DFT results

When the reaction Si-H* + B2H6 → Si-B2H5* + H2 (ligand exchange on a hydrogen-ended surface) on Si(100)-(2×1) with H-Si-Si-H surface dimers (1.18 nm² cell) is calculated with transition-state theory on HSE06-D3(BJ)//r²SCAN+rVV10 (remark: not checked against measurements; other bonds change too), the log10 of the rate constant in s⁻¹ from the adsorbed state at 300 °C is 1.5 and the log10 of the rate constant in s⁻¹ from the adsorbed state at 400 °C is 3.1.
When the reaction GeH4(g) → GeH3* + H* (dissociative adsorption; GeH3 goes to the Ge atom and H to the Si atom) at the two atoms of one dimer (bare Si and bare Ge) on otherwise H-covered Si(001)-2×1 (2.36 nm² cell) is calculated with transition-state theory on ωB97M-V//r²SCAN+rVV10 (remark: r2SCAN+rVV10 missed its lab check on barriers), the log10 of the rate constant in s⁻¹ from the adsorbed state at 800 °C is 9.9 and the log10 of the rate constant in s⁻¹ from the adsorbed state at 1000 °C is 10.3.
When the reaction O-SiH3* + N2O → O-SiH2(OH)* + N2 (oxidant's insertion; following O-H* + SiH3(NiPr2) → O-SiH3* + HNiPr2; the grafted Si is bonded to one O of the surface) on α-cristobalite SiO2(101) surface with a single-silanol density of 4.9 nm⁻² (1.63 nm² cell) is calculated with transition-state theory on rev-vdW-DF2//r²SCAN+rVV10 (remark: not checked against measurements), the log10 of the rate constant in s⁻¹ from the adsorbed state at 300 °C is -3.3 and the log10 of the rate constant in s⁻¹ from the adsorbed state at 400 °C is -1.0.